DFT results

MoTa₂Ti (F4̄3m, No. 216)
functional: r²SCAN
remark: with spin-orbit coupling
energy above the convex hull of competing phases: 131 meV/atom